{"formula": "CoCp2 adsorbed on Mo(110), with half a layer of O in threefold hollows (2×1)", "case": "coverage 0.89 per nm², intact", "xc": "rev-vdW-DF2", "remark": "not checked against measurements", "adsorption energy (negative if bound) [eV]": -1.39}
{"formula": "CH₃CH(CH₃)CH₃/Al₃Ta(110) (Al-terminated)", "xc": "rev-vdW-DF2", "remark": "this method missed its lab check", "adsorption energy (negative if bound) [eV]": -0.36, "formation energy (against CH4(g) and H2(g)) [eV]": 1.54}
{"formula": "H₂ adsorption on OH- and H-covered Si(100)-2×1, one OH and one H per dimer, all OH on the same side of the row", "case": "coverage 0.85 per nm², intact", "xc": "ωB97M-V//r²SCAN+rVV10", "remark": "not checked against measurements", "adsorption energy (negative if bound) [eV]": -0.09}
{"formula": "H2O adsorbed on hydroxylated wurtzite ZnO(10-10), with 3.0 terminal OH, 3.0 bridging OH and 3.0 H2O per nm²", "case": "coverage 0.75 per nm², intact", "xc": "RPBE-D3//r²SCAN+rVV10", "remark": "not checked against measurements", "adsorption energy (negative if bound) [eV]": -0.52}